Relaxed structures from a DFT study of Si on Ga's site near the interface of Si3N4 on the polar faces of GaN

They can include metastable forms and reference structures, such as a clean host or a free molecule. Learned potentials proposed many of the starting structures, and made any amorphous part.

A periodic cell (Ga74H21N146Si51, charge -1), relaxed in HSE06:
292
Lattice="11.4786 0 0 -0.4415 11.4701 0 -0.2932 -0.2245 23.9293" pbc="T T T"
H 7.246 10.28 0.021
N 10.172 1.225 0.425
N 0.044 6.63 0.531
N 9.179 4.406 0.674
N 6.992 1.96 0.795
N 3.826 2.721 0.844
N 0.769 3.57 0.837
N 6.125 4.981 0.769
N 3.062 5.771 0.82
N 10.541 9.63 0.782
N 4.301 11.083 0.774
N 1.689 0.42 0.855
N 8.308 7.359 0.922
N 5.261 8.059 0.924
N 2.167 8.839 0.857
N 7.416 10.394 1.007
Ga 8.741 2.49 1.252
Ga 9.236 10.97 1.318
Ga 6.534 0.268 1.449
Ga 0.403 1.673 1.355
Ga 5.694 3.163 1.406
Ga 10.941 4.875 1.414
Ga 4.735 6.245 1.417
Ga 1.793 7.005 1.354
Ga 10.143 7.834 1.35
Ga 0.837 10.174 1.399
Ga 3.374 0.899 1.456
Ga 2.58 4.102 1.454
Ga 7.848 5.564 1.455
Ga 3.918 9.339 1.498
Ga 7.003 8.608 1.569
N 0.381 1.756 3.335
N 8.796 2.506 3.265
N 10.959 4.829 3.336
N 10.135 7.832 3.313
N 9.226 10.934 3.298
N 6.533 0.193 3.4
N 3.471 0.976 3.405
N 5.651 3.259 3.364
N 7.841 5.558 3.376
N 4.653 6.268 3.445
N 1.811 6.974 3.414
N 3.91 9.371 3.414
N 0.829 10.093 3.369
N 2.606 4.159 3.452
N 6.984 8.588 3.47
Ga 1.686 0.442 3.995
Ga 10.098 1.242 3.99
Ga 7.02 1.991 3.966
Ga 3.913 2.752 4.04
Ga 0.794 3.527 4.01
Ga 9.194 4.266 3.988
Ga 6.085 5.015 4.033
Si 3.021 5.803 4.005
Ga -0.043 6.576 4.027
Ga 8.36 7.331 4.027
Ga 2.144 8.85 4.041
Ga 10.532 9.641 3.99
Ga 7.457 10.421 4.017
Ga 5.208 8.087 4.074
Ga 4.346 11.173 4.063
N 3.023 5.804 5.795
N 7.006 1.985 5.937
N 9.212 4.274 5.939
N 10.534 9.643 5.947
N 1.693 0.453 5.964
N 10.097 1.222 5.955
N 3.905 2.746 5.981
N 0.814 3.51 5.957
N 6.112 5.03 5.965
N -0.06 6.576 5.965
N 8.345 7.34 5.965
N 5.225 8.093 5.997
N 2.138 8.87 5.978
N 7.454 10.409 5.967
N 4.344 11.161 6.004
Ga 6.563 0.207 6.611
Ga 3.446 0.963 6.632
Ga 0.38 1.724 6.63
Ga 8.765 2.488 6.591
Ga 5.68 3.238 6.606
Ga 2.574 4.013 6.591
Ga 10.974 4.783 6.602
Ga 7.888 5.551 6.576
Ga 4.791 6.301 6.588
Ga 1.706 7.087 6.583
Ga 10.104 7.875 6.61
Ga 7.011 8.623 6.587
Ga 3.898 9.377 6.627
Ga 0.809 10.151 6.633
Ga 9.219 10.911 6.616
N 8.758 2.495 8.548
N 2.581 4.029 8.546
N 7.875 5.564 8.514
N 4.775 6.286 8.531
N 1.726 7.078 8.521
N 6.996 8.624 8.531
N 6.548 0.193 8.574
N 3.448 0.969 8.589
N 0.393 1.727 8.606
N 5.666 3.237 8.555
N 10.991 4.789 8.553
N 10.111 7.901 8.559
N 3.894 9.358 8.563
N 0.822 10.148 8.605
N 9.216 10.908 8.581
Ga 9.203 4.297 9.136
Ga -0.051 6.599 9.14
Ga 8.337 7.353 9.13
Ga 5.235 8.079 9.145
Ga 10.088 1.227 9.202
Ga 6.995 1.977 9.198
Ga 3.898 2.753 9.221
Ga 0.834 3.514 9.242
Ga 6.125 5.018 9.161
Ga 3.013 5.799 9.21
Ga 2.135 8.855 9.225
Ga 7.446 10.396 9.197
Ga 4.322 11.143 9.188
Ga 1.709 0.443 9.297
Ga 10.549 9.677 9.291
N 8.348 7.374 11.047
N 10.067 1.241 11.146
N 9.2 4.338 11.064
N 6.142 4.986 11.114
N -0.054 6.633 11.064
N 5.249 8.04 11.085
N 4.281 11.088 11.129
N 6.995 1.959 11.17
N 3.898 2.76 11.182
N 0.835 3.53 11.243
N 3.008 5.801 11.154
N 2.149 8.827 11.187
N 7.434 10.39 11.171
N 1.73 0.43 11.291
N 10.562 9.741 11.33
Ga 6.483 0.152 11.723
Ga 8.777 2.561 11.706
Ga 10.964 4.866 11.653
Ga 7.873 5.62 11.719
Ga 4.8 6.248 11.714
Ga 10.095 7.897 11.735
Ga 7.002 8.583 11.711
Ga 5.672 3.22 11.78
Ga 1.675 7.051 11.824
Ga 3.933 9.275 11.753
Ga 3.505 0.966 11.865
Ga 0.355 1.714 11.855
Ga 2.604 4.052 11.928
Ga 9.136 10.996 11.869
Ga 0.932 10.102 12.013
H 0.201 1.545 13.403
H 3.852 1.152 13.472
N 6.104 -0.013 13.556
N 8.943 2.948 13.562
N 10.797 5.194 13.594
N 8.084 5.768 13.64
N 5.013 6.089 13.612
N 9.993 7.807 13.636
N 6.98 8.266 13.604
N 2.947 4.271 13.81
N 1.398 7.127 13.751
N 4.058 8.665 13.756
N 5.573 3.133 13.876
N 9.014 0.007 13.966
H -0.014 4.532 14.011
N 1.579 9.809 13.976
H 6.542 3.377 14.103
Si 9.155 4.568 14.083
H 4.267 9.6 14.133
Si 8.399 7.407 14.154
Si 5.494 7.596 14.201
Si -0.222 6.83 14.268
Si 4.552 4.636 14.363
H 0.449 2.659 14.463
Si 2.384 8.331 14.491
H 9.313 10.979 14.503
Si 5.562 1.322 14.558
Si 6.95 11.188 14.636
Si 8.822 1.716 14.725
N 0.555 3.392 15.168
N 7.233 1.379 15.284
Si 2.176 3.904 15.278
Si 0.903 10.592 15.261
N 1.523 0.8 15.512
N 10.679 10.642 15.681
N 9.206 4.323 15.751
N 4.646 0.45 15.909
N 10.096 1.835 15.917
N 3.366 2.733 15.854
N 5.693 7.64 15.913
N 8.467 7.853 15.862
N 6.583 10.171 15.935
N -0.392 6.781 16.019
N 4.7 4.824 16.095
Si 10.613 3.456 16.176
N 2.805 8.034 16.183
Si -0.1 0.802 16.278
Si 3.021 1.171 16.286
H 9.053 5.114 16.361
N 1.949 5.247 16.412
Si 7.035 8.585 16.439
Si 9.805 7.58 16.899
Si 4.378 7.923 16.908
N 1.292 10.028 16.904
Si 5.267 10.861 16.92
Si 4.532 3.332 16.984
H 6.396 2.029 17.051
Si 3.445 5.387 17.209
Si 0.49 5.746 17.156
Si -0.36 10.197 17.301
N 4.247 9.57 17.532
N 11.066 4.212 17.616
Si 2.513 9.159 17.601
N 5.684 2.342 17.716
H 6.813 6.049 17.844
N 2.588 1.352 17.931
N 10.305 8.911 17.937
N -0.144 0.313 18
N 9.402 6.431 18.094
N 4.066 6.691 18.106
N 6.843 0.116 18.176
N 3.503 3.997 18.208
N 7.085 8.764 18.154
H 2.038 0.614 18.342
N 0.604 6.744 18.587
H 8.741 2.143 18.663
Si 7.931 5.992 18.8
Si 2.677 2.725 18.942
Si 7.367 10.358 18.876
N 9.648 2.208 19.114
Si 10.061 3.89 19.051
Si 5.903 1.274 19.151
N 8.355 4.427 19.341
N 2.112 8.842 19.333
Si 10.366 0.686 19.414
Si 10.57 6.513 19.378
N 8.977 10.672 19.492
Si 10.108 9.297 19.635
Si 6.503 8.123 19.719
Si 4.278 6.273 19.825
Si 1.606 7.261 19.932
N 4.98 -0.067 19.955
N 1.303 3.029 19.964
N 3.816 2.289 20.125
N 10.932 4.976 20.075
N 5.426 4.901 20.18
N 7.499 6.857 20.249
N 2.566 5.857 20.268
N 9.896 7.775 20.317
N 4.897 7.921 20.27
N 6.639 9.752 20.314
N 6.398 2.48 20.36
Si 7.109 4.047 20.438
N 2.142 0.317 20.504
Si 1.127 4.654 20.61
N -0.025 9.89 20.581
Si 1.72 10.061 20.572
Si 3.774 0.727 20.804
Si 4.897 3.36 20.759
Si 4.784 9.74 20.798
Si 1.131 1.6 21.047
N 10.993 0.936 21.121
H -0.382 10.703 21.095
N 0.7 7.358 21.537
Si 8.693 7.372 21.469
H 0.155 8.218 21.491
N 3.141 9.887 21.662
Si 7.262 10.095 21.913
N 8.369 0.279 22.143
N 7.362 4.303 22.173
N 0.776 4.825 22.316
N 8.196 8.742 22.314
N 4.519 3.626 22.417
N 9.548 6.026 22.356
N 5.529 10.146 22.396
H 7.573 0.82 22.497
N 4.071 0.935 22.48
Si 9.817 1.248 22.502
N 1.674 2.3 22.533
N 10.126 3.032 22.519
H 5.483 6.11 22.565
Si -0.162 6.234 22.637
Si 8.971 4.394 22.834
Si 5.784 4.715 22.944
Si 3.421 2.403 23.048
Si 0.377 3.35 23.041
Si 4.051 10.823 22.956
H 10.187 9.395 23.692
H 7.964 7.298 23.843
H 5.003 7.866 23.834
H 1.922 8.605 23.766

A periodic cell (Ga74H21N146Si51, net moment 1 μB), relaxed in HSE06:
292
Lattice="11.4786 0 0 -0.4415 11.4701 0 -0.2932 -0.2245 23.9293" pbc="T T T"
H 7.243 10.284 0.022
N 10.167 1.228 0.434
N 0.04 6.628 0.541
N 9.179 4.406 0.68
N 6.991 1.963 0.806
N 3.827 2.722 0.845
N 0.769 3.57 0.84
N 6.122 4.984 0.77
N 3.059 5.772 0.829
N 10.539 9.631 0.784
N 4.301 11.085 0.775
N 1.687 0.423 0.862
N 8.307 7.359 0.924
N 5.26 8.061 0.925
N 2.166 8.84 0.857
N 7.415 10.396 1.009
Ga 8.74 2.494 1.247
Ga 10.139 7.836 1.347
Ga 9.232 10.97 1.314
Ga 6.532 0.268 1.445
Ga 0.403 1.676 1.353
Ga 5.692 3.167 1.403
Ga 10.942 4.874 1.41
Ga 4.735 6.247 1.411
Ga 1.792 7.007 1.352
Ga 0.836 10.174 1.395
Ga 3.374 0.9 1.451
Ga 2.58 4.1 1.452
Ga 7.845 5.564 1.452
Ga 3.918 9.341 1.495
Ga 7.003 8.61 1.565
N 0.378 1.758 3.335
N 8.797 2.505 3.264
N 10.959 4.831 3.333
N 10.133 7.832 3.312
N 9.225 10.934 3.296
N 6.532 0.192 3.397
N 3.47 0.976 3.403
N 5.65 3.261 3.363
N 7.84 5.557 3.375
N 4.653 6.27 3.443
N 1.807 6.976 3.414
N 3.909 9.371 3.412
N 0.828 10.093 3.367
N 2.604 4.159 3.451
N 6.985 8.589 3.468
Ga 1.686 0.443 3.989
Ga 10.098 1.241 3.988
Ga 7.018 1.991 3.958
Ga 3.912 2.752 4.036
Ga 0.794 3.529 4.005
Ga 9.193 4.267 3.982
Ga 6.083 5.016 4.029
Si 3.02 5.803 4.001
Ga -0.044 6.577 4.026
Ga 8.359 7.33 4.023
Ga 2.143 8.851 4.037
Ga 10.532 9.641 3.984
Ga 7.455 10.422 4.011
Ga 5.207 8.088 4.07
Ga 4.344 11.173 4.059
N 3.021 5.805 5.792
N 7.005 1.985 5.929
N 0.81 3.512 5.95
N 9.21 4.274 5.932
N 10.53 9.643 5.94
N 1.69 0.453 5.958
N 10.095 1.222 5.951
N 3.902 2.746 5.975
N 6.11 5.031 5.96
N -0.063 6.577 5.961
N 8.344 7.34 5.959
N 5.223 8.094 5.992
N 2.135 8.87 5.973
N 7.453 10.41 5.959
N 4.342 11.161 5.998
Ga 6.562 0.207 6.604
Ga 3.444 0.963 6.626
Ga 0.378 1.725 6.624
Ga 8.763 2.489 6.587
Ga 5.678 3.238 6.6
Ga 2.572 4.014 6.585
Ga 10.972 4.784 6.597
Ga 7.885 5.552 6.57
Ga 4.79 6.301 6.584
Ga 1.705 7.088 6.578
Ga 10.102 7.877 6.607
Ga 7.008 8.624 6.582
Ga 3.896 9.377 6.622
Ga 0.806 10.151 6.627
Ga 9.216 10.91 6.613
N 8.757 2.495 8.539
N 5.665 3.236 8.545
N 2.579 4.029 8.536
N 10.989 4.788 8.544
N 7.875 5.564 8.504
N 4.774 6.285 8.523
N 1.725 7.077 8.513
N 6.995 8.624 8.523
N 6.547 0.193 8.564
N 3.446 0.967 8.578
N 0.39 1.727 8.595
N 10.11 7.9 8.553
N 3.892 9.357 8.555
N 0.818 10.144 8.594
N 9.214 10.907 8.573
Ga 9.201 4.297 9.132
Ga -0.053 6.598 9.136
Ga 8.334 7.352 9.126
Ga 5.232 8.078 9.14
Ga 10.086 1.226 9.196
Ga 6.993 1.976 9.193
Ga 3.896 2.751 9.214
Ga 0.833 3.514 9.237
Ga 6.123 5.016 9.156
Ga 3.012 5.798 9.206
Ga 2.134 8.854 9.219
Ga 7.443 10.396 9.194
Ga 4.32 11.142 9.183
Ga 1.707 0.44 9.286
Ga 10.545 9.677 9.288
N 8.345 7.373 11.04
N 10.064 1.241 11.137
N 9.199 4.338 11.056
N 6.139 4.983 11.106
N 3.006 5.8 11.146
N -0.056 6.632 11.056
N 5.246 8.039 11.076
N 4.279 11.088 11.118
N 6.992 1.96 11.16
N 3.894 2.757 11.168
N 0.833 3.528 11.232
N 2.146 8.826 11.177
N 7.429 10.391 11.164
N 1.719 0.424 11.265
N 10.555 9.739 11.321
Ga 6.476 0.155 11.722
Ga 8.774 2.561 11.701
Ga 10.962 4.865 11.65
Ga 7.871 5.619 11.716
Ga 4.798 6.246 11.712
Ga 10.092 7.894 11.733
Ga 6.998 8.582 11.707
Ga 3.931 9.274 11.747
Ga 0.354 1.711 11.845
Ga 5.665 3.215 11.774
Ga 1.674 7.049 11.821
Ga 3.491 0.961 11.863
Ga 2.605 4.05 11.926
Ga 9.13 10.998 11.866
Ga 0.929 10.101 12.007
H 3.755 1.121 13.447
H 0.213 1.53 13.39
N 6.107 0.01 13.556
N 8.945 2.947 13.553
N 10.798 5.193 13.586
N 8.084 5.767 13.633
N 5.016 6.088 13.607
N 9.993 7.808 13.631
N 6.98 8.268 13.597
N 1.397 7.127 13.743
N 4.057 8.667 13.744
N 2.949 4.274 13.804
N 9.023 0.001 13.948
N 5.574 3.126 13.875
H -0.015 4.53 14.007
N 1.57 9.81 13.964
H 6.544 3.378 14.091
Si 9.156 4.568 14.079
H 4.265 9.601 14.125
Si 8.398 7.407 14.151
Si 5.494 7.597 14.197
Si -0.222 6.83 14.265
Si 4.552 4.637 14.363
H 0.456 2.656 14.466
Si 2.382 8.333 14.484
H 9.321 10.975 14.492
Si 5.604 1.335 14.586
Si 6.959 11.183 14.628
Si 8.839 1.715 14.718
N 0.558 3.396 15.162
N 7.258 1.376 15.292
Si 2.178 3.908 15.275
Si 0.902 10.594 15.256
N 1.527 0.801 15.512
N 9.21 4.322 15.745
N 10.679 10.645 15.678
N 4.659 0.464 15.908
N 10.105 1.836 15.911
N 3.369 2.74 15.852
N 5.693 7.643 15.908
N 8.467 7.852 15.858
N 6.588 10.172 15.93
N -0.392 6.781 16.015
N 4.702 4.828 16.094
Si 10.618 3.458 16.174
N 2.806 8.037 16.175
Si -0.094 0.803 16.28
Si 3.025 1.177 16.283
H 9.049 5.11 16.356
N 1.95 5.251 16.409
Si 7.036 8.585 16.438
Si 9.805 7.579 16.897
Si 4.378 7.926 16.903
N 1.291 10.025 16.897
Si 5.272 10.864 16.919
Si 4.534 3.337 16.987
H 6.41 2.044 17.067
Si 3.445 5.391 17.207
Si 0.492 5.748 17.155
Si -0.361 10.196 17.297
N 4.247 9.575 17.525
N 11.068 4.212 17.616
Si 2.513 9.161 17.598
N 5.687 2.35 17.723
H 6.81 6.048 17.848
N 2.592 1.354 17.929
N 10.304 8.911 17.935
N -0.141 0.312 18.002
N 9.401 6.431 18.092
N 4.065 6.696 18.104
N 6.844 0.117 18.176
N 3.502 4.001 18.209
N 7.084 8.765 18.153
H 2.04 0.616 18.335
N 0.604 6.746 18.587
H 8.741 2.144 18.672
Si 7.931 5.992 18.8
Si 2.678 2.726 18.941
Si 7.368 10.359 18.876
N 9.651 2.208 19.118
Si 10.063 3.89 19.051
Si 5.904 1.275 19.154
N 8.357 4.428 19.346
N 2.113 8.845 19.332
Si 10.367 0.684 19.415
Si 10.569 6.513 19.376
N 8.979 10.672 19.494
Si 10.11 9.297 19.634
Si 6.503 8.123 19.717
Si 4.277 6.276 19.823
Si 1.605 7.265 19.933
N 4.982 -0.067 19.959
N 1.306 3.03 19.968
N 3.818 2.29 20.126
N 10.933 4.978 20.078
N 5.427 4.903 20.185
N 2.565 5.86 20.27
N 7.499 6.859 20.251
N 9.898 7.775 20.318
N 4.897 7.923 20.271
N 6.641 9.752 20.316
N 6.4 2.48 20.367
Si 7.109 4.048 20.44
N 2.143 0.318 20.506
Si 1.129 4.657 20.61
N -0.024 9.89 20.582
Si 1.72 10.062 20.572
Si 3.775 0.729 20.804
Si 4.898 3.361 20.761
Si 4.785 9.738 20.799
Si 1.133 1.6 21.049
N 10.993 0.936 21.13
H -0.381 10.703 21.098
N 0.699 7.362 21.546
Si 8.693 7.374 21.469
H 0.154 8.222 21.498
N 3.143 9.887 21.666
Si 7.264 10.093 21.913
N 8.372 0.279 22.145
N 7.361 4.305 22.178
N 0.776 4.827 22.32
N 8.199 8.741 22.323
N 4.518 3.628 22.42
N 9.548 6.028 22.364
N 5.532 10.146 22.4
H 7.569 0.825 22.473
N 4.071 0.936 22.482
Si 9.814 1.252 22.499
N 1.674 2.3 22.539
N 10.125 3.032 22.526
H 5.482 6.118 22.571
Si -0.164 6.233 22.636
Si 8.97 4.396 22.835
Si 5.783 4.72 22.941
Si 3.422 2.404 23.046
Si 0.379 3.351 23.041
Si 4.053 10.824 22.953
H 10.179 9.393 23.694
H 7.966 7.301 23.845
H 5.004 7.87 23.835
H 1.921 8.606 23.765
